DFT results

According to ωB97M-V//ωB97X-D3(BJ), the unimolecular decomposition GaHCl<sub>2</sub>⁻ → H⁻ + GaCl<sub>2</sub> in vacuum (remark: not checked against measurements) has a dissociation energy at 0 K of 3.78 eV.
According to ωB97M-V//ωB97X-D3(BJ), the gas-phase dissociation HfCp(OMe)3⁻ → HfCp(OMe)2 + OCH3⁻ (remark: not checked against measurements; the ion is at best metastable) has a dissociation energy at 0 K of 2.56 eV.
At the ωB97M-V//ωB97X-D3(BJ) level, the gas-phase dissociation ZrCl3(SMe)⁻ → ZrCl3 + SMe⁻ (remark: not checked against measurements) shows a dissociation energy at 0 K of 3.30 eV.
At the ωB97M-V//ωB97X-D3(BJ) level, the gas-phase dissociation NbFCl3⁺ → NbFCl2 + Cl⁺ (remark: not checked against measurements) shows a dissociation energy at 0 K of 8.96 eV.